Simulation summary

[r2SCAN+rVV10//rev-vdW-DF2] dissociation of adsorbed O2 into 2 O adatoms on Ir(111) at an acetylacetonate coverage of 3.1 nm⁻², 1.61 nm² cell, acac: acetylacetonate (remark: the same calculation in rev-vdW-DF2 missed its lab check on clean surfaces' barriers; the layer rearranges into a lower form than its reference; an adsorbed state may be short-lived; the layer has a lower arrangement that the search missed; the barrier may be far too high, as the path may not begin at the reactant's lowest pose; counts from the reactant's rearranged layer; the top may be too high, as its layer is in a higher form than the reactant's; the search may have missed a lower arrangement of the layer): activation energy from the adsorbed reactant = 0.36 eV
[RPBE//rev-vdW-DF2] the reaction RhCl(PF3)2* → RhCl(PF3)* + PF3* on Rh(111) precovered with 5.1 C2H5 per nm², 1.57 nm² cell (remark: the reactant is unbound in this method, so this means little): activation energy from the adsorbed reactant = 0.38 eV
[rev-vdW-DF2] CHC* ⟶ C2* + H* at the Si-terminated (011) facet of IrSi (lattice constants b < a < c) (remark: this method missed its lab check): activation energy from the adsorbed reactant = 1.90 eV
[r2SCAN+rVV10//rev-vdW-DF2] the reaction CH3OH* → CH3* + OH* on Si-terminated NbSi2(10-12) (remark: the same calculation in rev-vdW-DF2 missed its lab check; a structure isn't fully relaxed; a lower path, on which other bonds change too, may exist): activation energy from the adsorbed reactant = 0.76 eV, TS energy vs. gas-phase reactant = 0.08 eV